Simulation summary

HISS predicts that the (100) surface of MoNi2Si2 (P4/mbm) (13.4 Å film) (remark: doubtful: it includes the strain energy of another functional's geometry) has an E_surf of 2.80 J m-2. r2SCAN+SOC gives a (10-11)-oriented surface of tungsten diboride (R-3m) (12.3 Å film) an E_surf of 2.91 J m-2. HSEsol predicts that a (0 1 0)-oriented surface of Lu2Pt (Pnma) (6.9 Å film) (remark: doubtful: it includes the strain energy of another functional's geometry) has an E_surf of 1.37 J m-2. GGA-PBEsol predicts that the (0001) surface of PtCu3 (P63/mmc) (4.2 Å film) has an E_surf of 1.72 J m-2. MACE-MPA-0 (machine-learned potential) gives a (10-11)-oriented surface of Ca4Ag2Ga (R-3m) (4.4 Å film) an E_surf of 0.50 J m-2. MEAM (force field) predicts that the (010) surface of VPd11 (Cmmm) (5.8 Å film) has an E_surf of 1.76 J m-2. r²SCAN predicts that the (010) surface of Au4Al (Cmmm) (9.7 Å film) has an E_surf of 1.00 J m-2. PET-OMat-S (machine-learned potential) predicts that the (010) surface of InAl2AsSb2 (Imm2) (6.5 Å film) has an E_surf of 0.53 J m-2. LDA predicts that a (0 1 0)-oriented surface of ordered CdS0.75Te0.25 (Cm) (10.6 Å film) (remark: doubtful: it includes the strain energy of another functional's geometry) has an E_surf of 0.36 J m-2. vdW-DF2 predicts that a (10-10)-oriented surface of La2Cu3Al (P63/mmc) (14.4 Å film) (remark: doubtful: it includes the strain energy of another functional's geometry) has an E_surf of 0.89 J m-2. optB88-vdW gives a (1 1 0)-oriented surface of VFe4Pt5 (P4/mmm) (7.6 Å film) (remark: doubtful: it includes the strain energy of another functional's geometry) an E_surf of 2.62 J m-2. r²SCAN predicts that a (1 0 1)-oriented surface of ScCr2Ga4 (I4/mmm) (7.8 Å film) (remark: doubtful: the cells may be in different spin or electronic states, so their differences needn't come from the stated change) has an E_surf of 0.84 J m-2.